{"formula": "monoclinic ordered Hf0.5Ti0.5Se2", "sg": "C2/m", "case": "ultrathin sheet, 1 layer", "xc": "LDA", "remark": "doubtful: it includes the strain energy of another functional's geometry", "ΔH_f [eV atom⁻¹]": -1.18}